HSE06 + spin-orbit coupling run on NbRhGe [Pnma], electrons finished: thermoelectric power at 300 K and a carrier density of 1e+18 cm⁻³ = 15 μV/K, thermoelectric power at 300 K and a carrier density of 1e+19 cm⁻³ = 15 μV/K, thermoelectric power at 300 K and a carrier density of 1e+20 cm⁻³ = 13 μV/K, thermoelectric power at 300 K and a carrier density of 1e+21 cm⁻³ = -15 μV/K
r2SCAN + spin-orbit coupling run on Ag2MgSiTe4 [No. 121], negative charge carriers (e⁻) (remark: The undoped crystal's own electrons and holes change the coefficient by 10 μV/K or more up to 10¹⁸ per cm³ at 900 K, and the second set's often at heavier doping and lower temperature too. Those values hang on the gap, and on giving electrons and holes the same relaxation time. r2SCAN usually makes a gap too narrow. HSE06 gives these bands a gap of 1.22 eV) finished: thermoelectric power at 300 K and a carrier density of 1e+18 cm⁻³ = -288 μV/K, thermoelectric power at 300 K and a carrier density of 1e+19 cm⁻³ = -155 μV/K, thermoelectric power at 300 K and a carrier density of 1e+20 cm⁻³ = -91 μV/K, thermoelectric power at 300 K and a carrier density of 1e+21 cm⁻³ = -38 μV/K
HSE06 + spin-orbit coupling run on 3R-molybdenum sulfide selenide, negative charge carriers (e⁻) finished: thermoelectric power at 300 K and a carrier density of 1e+18 cm⁻³ = -615 μV/K, thermoelectric power at 300 K and a carrier density of 1e+19 cm⁻³ = -419 μV/K, thermoelectric power at 300 K and a carrier density of 1e+20 cm⁻³ = -236 μV/K, thermoelectric power at 300 K and a carrier density of 1e+21 cm⁻³ = -83 μV/K
HSE06 + spin-orbit coupling run on BaAu2S2 [I41/amd], electrons finished: thermoelectric power at 300 K and a carrier density of 1e+18 cm⁻³ = -470 μV/K, thermoelectric power at 300 K and a carrier density of 1e+19 cm⁻³ = -274 μV/K, thermoelectric power at 300 K and a carrier density of 1e+20 cm⁻³ = -104 μV/K, thermoelectric power at 300 K and a carrier density of 1e+21 cm⁻³ = -31 μV/K
r2SCAN + spin-orbit coupling run on Hg2CdSe2S [No. 36], p-type transport (remark: The undoped crystal's own electrons and holes change the coefficient by 10 μV/K or more up to 10¹⁹ per cm³ at 300 K, up to 10¹⁹ at 600 K and up to 10²⁰ at 900 K, and the second set's often at heavier doping and lower temperature too. Those values, of which some even have their sign reversed, hang on the gap, and on giving electrons and holes the same relaxation time. r2SCAN usually makes a gap too narrow. HSE06 gives these bands a gap of 0.54 eV) finished: thermoelectric power at 300 K and a carrier density of 1e+18 cm⁻³ = 3 μV/K, thermoelectric power at 300 K and a carrier density of 1e+19 cm⁻³ = 287 μV/K, thermoelectric power at 300 K and a carrier density of 1e+20 cm⁻³ = 143 μV/K, thermoelectric power at 300 K and a carrier density of 1e+21 cm⁻³ = 54 μV/K
r2SCAN + spin-orbit coupling run on sodium germanate [No. 36], p-type transport finished: thermoelectric power at 300 K and a carrier density of 1e+18 cm⁻³ = 761 μV/K, thermoelectric power at 300 K and a carrier density of 1e+19 cm⁻³ = 563 μV/K, thermoelectric power at 300 K and a carrier density of 1e+20 cm⁻³ = 366 μV/K, thermoelectric power at 300 K and a carrier density of 1e+21 cm⁻³ = 181 μV/K
r2SCAN + spin-orbit coupling run on mercury telluride [No. 216], negative charge carriers (e⁻) (remark: The undoped crystal's own electrons and holes change the coefficient by 10 μV/K or more up to 10¹⁸ per cm³ at 300 K, up to 10¹⁹ at 600 K and up to 10¹⁹ at 900 K, and the second set's often at heavier doping and lower temperature too. Those values hang on the gap, and on giving electrons and holes the same relaxation time. r2SCAN can close a real gap. HSE06 gives these bands no gap) finished: thermoelectric power at 300 K and a carrier density of 1e+18 cm⁻³ = -65 μV/K, thermoelectric power at 300 K and a carrier density of 1e+19 cm⁻³ = -75 μV/K, thermoelectric power at 300 K and a carrier density of 1e+20 cm⁻³ = -25 μV/K
HSE06 + spin-orbit coupling run on Mg2ZnCrN4 [No. 121], p-type transport finished: thermoelectric power at 300 K and a carrier density of 1e+18 cm⁻³ = 710 μV/K, thermoelectric power at 300 K and a carrier density of 1e+19 cm⁻³ = 512 μV/K, thermoelectric power at 300 K and a carrier density of 1e+20 cm⁻³ = 316 μV/K, thermoelectric power at 300 K and a carrier density of 1e+21 cm⁻³ = 133 μV/K
HSE06 + spin-orbit coupling run on strontium cyanate [No. 161], p-type transport finished: thermoelectric power at 300 K and a carrier density of 1e+18 cm⁻³ = 781 μV/K, thermoelectric power at 300 K and a carrier density of 1e+19 cm⁻³ = 583 μV/K, thermoelectric power at 300 K and a carrier density of 1e+20 cm⁻³ = 384 μV/K, thermoelectric power at 300 K and a carrier density of 1e+21 cm⁻³ = 176 μV/K
r2SCAN + spin-orbit coupling run on Ge(SO4)2 [C2/c], electrons finished: thermoelectric power at 300 K and a carrier density of 1e+18 cm⁻³ = -509 μV/K, thermoelectric power at 300 K and a carrier density of 1e+19 cm⁻³ = -313 μV/K, thermoelectric power at 300 K and a carrier density of 1e+20 cm⁻³ = -139 μV/K, thermoelectric power at 300 K and a carrier density of 1e+21 cm⁻³ = -49 μV/K
r2SCAN + spin-orbit coupling run on Ba3Hf2O5S2 [No. 139], p-type transport finished: thermoelectric power at 300 K and a carrier density of 1e+18 cm⁻³ = 687 μV/K, thermoelectric power at 300 K and a carrier density of 1e+19 cm⁻³ = 489 μV/K, thermoelectric power at 300 K and a carrier density of 1e+20 cm⁻³ = 295 μV/K, thermoelectric power at 300 K and a carrier density of 1e+21 cm⁻³ = 122 μV/K
HSE06 + spin-orbit coupling run on HgC4N2H4Cl2 [No. 12], p-type transport finished: thermoelectric power at 300 K and a carrier density of 1e+18 cm⁻³ = 648 μV/K, thermoelectric power at 300 K and a carrier density of 1e+19 cm⁻³ = 450 μV/K, thermoelectric power at 300 K and a carrier density of 1e+20 cm⁻³ = 261 μV/K, thermoelectric power at 300 K and a carrier density of 1e+21 cm⁻³ = 112 μV/K
HSE06 run on SmRh3C [Pm-3m], electrons finished: thermoelectric power at 300 K and a carrier density of 1e+18 cm⁻³ = -6 μV/K, thermoelectric power at 300 K and a carrier density of 1e+19 cm⁻³ = -6 μV/K, thermoelectric power at 300 K and a carrier density of 1e+20 cm⁻³ = -6 μV/K, thermoelectric power at 300 K and a carrier density of 1e+21 cm⁻³ = -7 μV/K
r2SCAN + spin-orbit coupling run on Zn2GaO2N [Cmc21], holes finished: thermoelectric power at 300 K and a carrier density of 1e+18 cm⁻³ = 625 μV/K, thermoelectric power at 300 K and a carrier density of 1e+19 cm⁻³ = 429 μV/K, thermoelectric power at 300 K and a carrier density of 1e+20 cm⁻³ = 243 μV/K, thermoelectric power at 300 K and a carrier density of 1e+21 cm⁻³ = 109 μV/K
r2SCAN + spin-orbit coupling run on BaLa2Ti3O10 [No. 63], p-type transport finished: thermoelectric power at 300 K and a carrier density of 1e+18 cm⁻³ = 712 μV/K, thermoelectric power at 300 K and a carrier density of 1e+19 cm⁻³ = 514 μV/K, thermoelectric power at 300 K and a carrier density of 1e+20 cm⁻³ = 318 μV/K, thermoelectric power at 300 K and a carrier density of 1e+21 cm⁻³ = 136 μV/K
HSE06 + spin-orbit coupling run on Sr2ZnAs2 [No. 36], p-type transport finished: thermoelectric power at 300 K and a carrier density of 1e+18 cm⁻³ = 399 μV/K, thermoelectric power at 300 K and a carrier density of 1e+19 cm⁻³ = 214 μV/K, thermoelectric power at 300 K and a carrier density of 1e+20 cm⁻³ = 91 μV/K, thermoelectric power at 300 K and a carrier density of 1e+21 cm⁻³ = 32 μV/K
r2SCAN + spin-orbit coupling run on ordered CuAlTe0.5S1.5 [No. 5], negative charge carriers (e⁻) finished: thermoelectric power at 300 K and a carrier density of 1e+18 cm⁻³ = -331 μV/K, thermoelectric power at 300 K and a carrier density of 1e+19 cm⁻³ = -150 μV/K, thermoelectric power at 300 K and a carrier density of 1e+20 cm⁻³ = -47 μV/K
r2SCAN + spin-orbit coupling run on RbBe2(BO3)F2 [R-3c], electrons finished: thermoelectric power at 300 K and a carrier density of 1e+18 cm⁻³ = -417 μV/K, thermoelectric power at 300 K and a carrier density of 1e+19 cm⁻³ = -225 μV/K, thermoelectric power at 300 K and a carrier density of 1e+20 cm⁻³ = -74 μV/K
r2SCAN + spin-orbit coupling run on Sr3P14 [P21/c], holes finished: thermoelectric power at 300 K and a carrier density of 1e+18 cm⁻³ = 684 μV/K, thermoelectric power at 300 K and a carrier density of 1e+19 cm⁻³ = 486 μV/K, thermoelectric power at 300 K and a carrier density of 1e+20 cm⁻³ = 291 μV/K, thermoelectric power at 300 K and a carrier density of 1e+21 cm⁻³ = 113 μV/K
r2SCAN + spin-orbit coupling run on Ba4In6O13 [No. 45], p-type transport (remark: The undoped crystal's own electrons and holes change the coefficient by 10 μV/K or more up to 10¹⁸ per cm³ at 900 K, and the second set's often at heavier doping and lower temperature too. Those values hang on the gap, and on giving electrons and holes the same relaxation time. r2SCAN usually makes a gap too narrow. HSE06 gives these bands a gap of 1.65 eV) finished: thermoelectric power at 300 K and a carrier density of 1e+18 cm⁻³ = 501 μV/K, thermoelectric power at 300 K and a carrier density of 1e+19 cm⁻³ = 303 μV/K, thermoelectric power at 300 K and a carrier density of 1e+20 cm⁻³ = 110 μV/K, thermoelectric power at 300 K and a carrier density of 1e+21 cm⁻³ = 14 μV/K
r2SCAN + spin-orbit coupling run on lithium hydrogen tartrate [No. 4], negative charge carriers (e⁻) (remark: The electrons are so heavy that they may hop rather than move in bands, which the calculation assumes) finished: thermoelectric power at 300 K and a carrier density of 1e+18 cm⁻³ = -788 μV/K, thermoelectric power at 300 K and a carrier density of 1e+19 cm⁻³ = -590 μV/K, thermoelectric power at 300 K and a carrier density of 1e+20 cm⁻³ = -392 μV/K, thermoelectric power at 300 K and a carrier density of 1e+21 cm⁻³ = -195 μV/K
HSE06 + spin-orbit coupling run on CaAg2O4 [No. 88], negative charge carriers (e⁻) finished: thermoelectric power at 300 K and a carrier density of 1e+18 cm⁻³ = -568 μV/K, thermoelectric power at 300 K and a carrier density of 1e+19 cm⁻³ = -370 μV/K, thermoelectric power at 300 K and a carrier density of 1e+20 cm⁻³ = -181 μV/K, thermoelectric power at 300 K and a carrier density of 1e+21 cm⁻³ = -52 μV/K
r2SCAN + spin-orbit coupling run on ZnHfO3 [No. 167], negative charge carriers (e⁻) finished: thermoelectric power at 300 K and a carrier density of 1e+18 cm⁻³ = -380 μV/K, thermoelectric power at 300 K and a carrier density of 1e+19 cm⁻³ = -192 μV/K, thermoelectric power at 300 K and a carrier density of 1e+20 cm⁻³ = -59 μV/K
r2SCAN + spin-orbit coupling run on YWN3 [No. 40], negative charge carriers (e⁻) finished: thermoelectric power at 300 K and a carrier density of 1e+18 cm⁻³ = -546 μV/K, thermoelectric power at 300 K and a carrier density of 1e+19 cm⁻³ = -348 μV/K, thermoelectric power at 300 K and a carrier density of 1e+20 cm⁻³ = -158 μV/K, thermoelectric power at 300 K and a carrier density of 1e+21 cm⁻³ = -25 μV/K